Calculated properties

r²SCAN+rVV10 predicts that the (100) surface of Na6Bi2O (space group C2/m) has a surface energy per unit area of 0.32 J m⁻².
DFT-r2SCAN predicts that the (0 0 1) surface plane of tetragonal Ca2Sb (space group I4/mmm, tetragonal) has a surface energy per unit area of 0.53 J m⁻².
DFT-r2SCAN gives the (10-10) surface plane of trigonal Al35VN36 (space group P3m1, trigonal) (remark: may be polar) a surface energy per unit area of 2.40 J m⁻².
r²SCAN+rVV10 predicts that the (1 1 0) surface plane of monoclinic Li2CdSiTe4 (space group C2/m, monoclinic) (remark: perhaps lowered by a distortion) has a surface energy per unit area of 0.27 J m⁻².
DFT-r2SCAN predicts that the (11-22) surface plane of hexagonal YCu2 (space group P6/mmm, hexagonal) has a surface energy per unit area of 1.29 J m⁻².
DFT-r2SCAN predicts that the (001) surface of Au2SiO3 (space group C2/c) has a surface energy per unit area of 0.58 J m⁻².
DFT-r2SCAN gives the (2 1 1) surface plane of cubic ScPt7 (space group Fm-3m, cubic) a surface energy per unit area of 1.92 J m⁻².
DFT-r2SCAN predicts that the (100) surface of Sn4Nb8W5O39 (space group P4) (remark: perhaps lowered by a distortion) has a surface energy per unit area of 0.81 J m⁻².
DFT-r2SCAN gives the (3 3 1) surface plane of cubic Co2FeSi (space group F-43m, cubic) a surface energy per unit area of 2.28 J m⁻².
DFT-r2SCAN gives the (2 1 0) surface plane of orthorhombic LaPd4B (space group Pnma, orthorhombic) a surface energy per unit area of 1.41 J m⁻².
DFT-r2SCAN gives the (1 2 0) surface plane of orthorhombic perovskite ScVO3 a surface energy per unit area of 1.62 J m⁻².
r²SCAN+rVV10 predicts that the (01-12) surface of BeCO3 (space group P3121) has a surface energy per unit area of 0.80 J m⁻².
r²SCAN+rVV10 predicts that the (010) surface of K2(SH)(SeH) (space group Pm) has a surface energy per unit area of 0.29 J m⁻².
DFT-PBEsol predicts that the (11-22) surface plane of hexagonal Hf7N (space group P63/mmc, hexagonal) has a surface energy per unit area of 2.16 J m⁻².
r²SCAN+rVV10 gives the (1 1 0) surface plane of tetragonal BiHf7Si7BO32 (space group P-42m, tetragonal) (remark: may be polar) a surface energy per unit area of 1.28 J m⁻².
r²SCAN+rVV10 predicts that the (101) surface of TiCoGa4Al (space group P4/mmm) (no spin) has a surface energy per unit area of 1.59 J m⁻².
DFT-r2SCAN predicts that the (1 0 2) surface plane of orthorhombic ThTiN2 (space group Pnma, orthorhombic) has a surface energy per unit area of 1.90 J m⁻².
r²SCAN+U+rVV10 predicts that the (0 0 1) surface plane of triclinic Cu18O17(O2) (space group P1, triclinic) has a surface energy per unit area of 0.80 J m⁻².
DFT-r2SCAN predicts that the (02-21) surface of Li12Al13O26 (space group R-3) has a surface energy per unit area of 1.58 J m⁻².
DFT-r2SCAN gives the (11-24) surface plane of hexagonal NiWN2 (space group P63/mmc, hexagonal) a surface energy per unit area of 2.47 J m⁻².
DFT-r2SCAN predicts that the (0 0 1) surface plane of orthorhombic SrCu6In6 (space group Immm, orthorhombic) has a surface energy per unit area of 0.85 J m⁻².
DFT-r2SCAN gives the (1 0 0) surface plane of orthorhombic Li3Ti3Ta5Ir8Si8 (space group Pmm2, orthorhombic) a surface energy per unit area of 2.55 J m⁻².
DFT-r2SCAN predicts that the (110) surface of FePd6Cu (space group Fm-3m) has a surface energy per unit area of 1.77 J m⁻².
DFT-PBEsol predicts that the (100) surface of Ba3NTe (space group Cmcm) has a surface energy per unit area of 0.30 J m⁻².